[PBEsol] tetragonal FeLuBC (P4mm): ρ = 9.380 g/cm^3, mean nearest-neighbour (NN) spacing = 1.875 Å, lattice constant a = 3.432 Å, cell length c = 7.624 Å, mean first-shell distance ⟨R⟩ for the Lu site = 2.617 Å
[PBEsol] Ti2SnSiO8 (Pmmm): m_e* = 0.77 m0